Simulation summary

Ni2CuSn in Fm-3m, +1.2% uniaxial deformation along [111]
functional: PBE
D(E) averaged from about 0.2 eV below to about 0.2 eV above E_F: 0.566 states/eV per atom
average Fermi velocity: 6.010 10⁵ m/s
E_strained − E_unstrained: 1.179 meV/atom
uniaxial stress σ (positive in tension): 2.379 GPa